DFT results

[harmonic transition-state theory on optB88-vdW//rev-vdW-DF2] the reaction Hf(N(CH3)2)2(NH3)* → Hf(N(CH3)2)2* + NH3* on Hf/N-terminated HfN(100) (remark: the same calculation in rev-vdW-DF2 missed its lab check on barriers; only an estimate, as no saddle converged): log10 k_f(200 °C) in s⁻¹ = 3.8, log10 k_f(300 °C) in s⁻¹ = 5.5, log10 k_f(400 °C) in s⁻¹ = 6.6, log10 of the reverse rate constant in s⁻¹ at 300 °C, per site at unit coverages = 4.8
[harmonic transition-state theory on optB88-vdW//rev-vdW-DF2] dissociation of adsorbed (CH3)3CNH2 into adsorbed CH3C(CH2)(CH3)NH2 and H on N(CH3)2-precovered Mo(110) (3.6 N(CH3)2 per nm²), slab area 1.12 × 10⁻¹⁴ cm² per cell (remark: the same calculation in rev-vdW-DF2 missed its lab check on clean surfaces' barriers; the layer rearranges into a higher form than its reference, and a lower one may exist; may be too fast, as any rise to the separated fragments isn't counted): log10 k_f(200 °C) in s⁻¹ = 4.6, log10 k_f(300 °C) in s⁻¹ = 6.0, log10 k_f(400 °C) in s⁻¹ = 6.9, log10(reaction probability per collision from the gas) at 300 °C, site blocking by the layer ignored = -9.3
[harmonic transition-state theory on rev-vdW-DF2] CHNH(ads) → HCN(ads) + H(ads) on the Pt(111) surface (remark: this method missed its lab check on barriers): log10 k_f(200 °C) in s⁻¹ = 1.3, log10 k_f(300 °C) in s⁻¹ = 3.4, log10 k_f(400 °C) in s⁻¹ = 4.9, log10 of the reverse rate constant in s⁻¹ at 300 °C, per site at unit coverages = 5.9
[harmonic transition-state theory on optB88-vdW//rev-vdW-DF2] the reaction Al(N(CH3)2)* → Al* + N(CH3)2* on Al-terminated Ni2Al3(10-11) (remark: the same calculation in rev-vdW-DF2 missed its lab check on barriers): log10 k_f(200 °C) in s⁻¹ = 6.3, log10 k_f(300 °C) in s⁻¹ = 7.5, log10 k_f(400 °C) in s⁻¹ = 8.4, log10 of the reverse rate constant in s⁻¹ at 300 °C, per site at unit coverages = 3.1
[harmonic transition-state theory on optB88-vdW//rev-vdW-DF2] elementary step cyclo[CCCH2CH2CCCHCH]* + O* -> cyclo[CCCH2CHCCCHCH]* + OH* on the Ir(100) surface (remark: the same calculation in rev-vdW-DF2 missed its lab check on barriers): log10(k_f/s⁻¹) at 200 °C, per site at unit coverages = 1.8, log10(k_f/s⁻¹) at 300 °C, per site at unit coverages = 3.8, log10(k_f/s⁻¹) at 400 °C, per site at unit coverages = 5.2, log10 of the reverse rate constant in s⁻¹ at 300 °C, per site at unit coverages = 3.6
[harmonic transition-state theory on rev-vdW-DF2] CH3CH2OH* + Cl* → CH3CH2O* + HCl* over Ru(0001) at an Cl precoverage of 5.9 per nm², slab area 1.02 × 10⁻¹⁴ cm² per cell (remark: this method missed its lab check on clean surfaces' barriers): log10(k_f/s⁻¹) at 200 °C, per site at unit coverages = -5.5, log10(k_f/s⁻¹) at 300 °C, per site at unit coverages = -2.4, log10(k_f/s⁻¹) at 400 °C, per site at unit coverages = -0.2, log10 of the reverse rate constant in s⁻¹ at 300 °C, per site at unit coverages = 5.9
[harmonic transition-state theory on optB88-vdW//rev-vdW-DF2] reaction HCOOH* → HCO* + OH* on Rh(111) precovered with 1.3 hfac per nm², 1.57 nm² cell, hfac: hexafluoroacetylacetonate (remark: the same calculation in rev-vdW-DF2 missed its lab check on clean surfaces' barriers; the barrier may be too high, as the path starts above the reactants' lowest state): log10 k_f(200 °C) in s⁻¹ = 6.7, log10 k_f(300 °C) in s⁻¹ = 7.7, log10 k_f(400 °C) in s⁻¹ = 8.4, log10 of the reverse rate constant in s⁻¹ at 300 °C, per site at unit coverages = 7.3
[harmonic transition-state theory on r2SCAN+rVV10//rev-vdW-DF2] the reaction NiCp(NO)* → Ni(NO)* + (Cp)* on Ni/Si-terminated NiSi(111) precovered with 2.6 Si per nm², 1.16 nm² cell (remark: the same calculation in rev-vdW-DF2 missed its lab check on clean surfaces' barriers; an adsorbed state may be short-lived; the path may rise further; only an estimate, as no saddle converged; may be too fast, as any rise to the separated fragments isn't counted): log10 k_f(200 °C) in s⁻¹ = 1.6, log10 k_f(300 °C) in s⁻¹ = 3.7, log10 k_f(400 °C) in s⁻¹ = 5.1
[harmonic transition-state theory on rev-vdW-DF2] Zr(CH3)2(ads) → Zr(CH3)(ads) + CH3(ads) on Al-terminated ZrAl3-type ZrAl3(110) (remark: this method missed its lab check on barriers; the saddle has no imaginary mode on a rigid slab): log10 k_f(200 °C) in s⁻¹ = 4.1, log10 k_f(300 °C) in s⁻¹ = 6.0, log10 k_f(400 °C) in s⁻¹ = 7.3, log10 of the reverse rate constant in s⁻¹ at 300 °C, per site at unit coverages = 7.7
[harmonic transition-state theory on r2SCAN+rVV10//rev-vdW-DF2] reaction Zr(CH3)2(Cp)* → Zr(CH3)(Cp)* + CH3* on Si-terminated ZrSi2(021) (axes c < a < b) (remark: the same calculation in rev-vdW-DF2 missed its lab check on barriers): log10 k_f(200 °C) in s⁻¹ = 9.0, log10 k_f(300 °C) in s⁻¹ = 9.4, log10 k_f(400 °C) in s⁻¹ = 9.8, log10 of the reverse rate constant in s⁻¹ at 300 °C, per site at unit coverages = 0.2
[harmonic transition-state theory on r2SCAN+rVV10//rev-vdW-DF2] splitting of surface-bound SiH4 into adsorbed SiH3 and one hydrogen adatom on the silicon-terminated (112) face of tetragonal MoSi2 precovered with 8.1 chlorine atoms per square nanometer, slab area 1.24 × 10⁻¹⁴ cm² per cell (remark: the same calculation in rev-vdW-DF2 missed its lab check on clean surfaces' barriers; the surface itself rearranges; the layer has a lower arrangement that the search missed; the layer rearranges into a higher form than its reference, and a lower one may exist; may include a further rebuilding of the surface; a lower path, on which other bonds change too, may exist): log10 k_f(200 °C) in s⁻¹ = -0.9, log10 k_f(300 °C) in s⁻¹ = 1.2, log10 k_f(400 °C) in s⁻¹ = 2.6
[harmonic transition-state theory on optB88-vdW//rev-vdW-DF2] the reaction Si2H6* → 2 SiH3* on Si-terminated NbSi2(10-12) precovered with 13.7 Si per nm², 1.53 nm² cell (remark: the same calculation in rev-vdW-DF2 missed its lab check on clean surfaces' barriers; the layer has a lower arrangement that the search missed): log10 k_f(200 °C) in s⁻¹ = 0.9, log10 k_f(300 °C) in s⁻¹ = 2.7, log10 k_f(400 °C) in s⁻¹ = 4.1, log10 of the reverse rate constant in s⁻¹ at 300 °C, per site at unit coverages = -6.3, log10 of the fraction of gas-phase collisions with the surface that lead to reaction at 300 °C = -7.9
[harmonic transition-state theory on optB88-vdW//rev-vdW-DF2] CH3 loss from Si(CH3)3(OC(CH3)(CHC(CH3)(O)))* to give Si(CH3)2(OC(CH3)(CHC(CH3)(O)))* and CH3* on Ni(111) (remark: the same calculation in rev-vdW-DF2 missed its lab check on barriers): log10 k_f(200 °C) in s⁻¹ = -0.1, log10 k_f(300 °C) in s⁻¹ = 2.0, log10 k_f(400 °C) in s⁻¹ = 3.5, log10 of the reverse rate constant in s⁻¹ at 300 °C, per site at unit coverages = 0.3, log10 of the fraction of gas-phase collisions with the surface that lead to reaction at 300 °C = -1.4
[harmonic transition-state theory on rev-vdW-DF2] reaction Al(Me-amd)Cl* → AlCl* + Me-amd* on Al-terminated NiAl(100), Me-amd: N,N'-dimethylacetamidinate (remark: this method missed its lab check on barriers): log10 k_f(200 °C) in s⁻¹ = 6.6, log10 k_f(300 °C) in s⁻¹ = 7.9, log10 k_f(400 °C) in s⁻¹ = 8.8
[harmonic transition-state theory on r2SCAN+rVV10//rev-vdW-DF2] the reaction Pt(CH2CHCH2)2* → Pt(CH2CHCH2)(CH2CHCH)* + H* on Si-terminated PtSi(011) (axes b < a < c) precovered with 5.7 I per nm², 1.58 nm² cell (remark: the same calculation in rev-vdW-DF2 missed its lab check on clean surfaces' barriers; the surface itself rearranges; the layer rearranges into a higher form than its reference, and a lower one may exist; an adsorbed state may be short-lived; only an estimate, as no saddle converged; may be too fast, as any rise to the separated fragments isn't counted): log10 k_f(200 °C) in s⁻¹ = 3.5, log10 k_f(300 °C) in s⁻¹ = 5.2, log10 k_f(400 °C) in s⁻¹ = 6.4
[harmonic transition-state theory on RPBE//rev-vdW-DF2] surface step RuF* + H* → Ru* + HF* on RuAl(110) terminated by both Al and Ru (remark: the saddle is only one stage's, and another may be higher; DFT didn't follow the whole path): log10(k_f/s⁻¹) at 200 °C, per site at unit coverages = -4.8, log10(k_f/s⁻¹) at 300 °C, per site at unit coverages = -1.6, log10(k_f/s⁻¹) at 400 °C, per site at unit coverages = 0.6, log10 of the reverse rate constant in s⁻¹ at 300 °C, per site at unit coverages = 10.6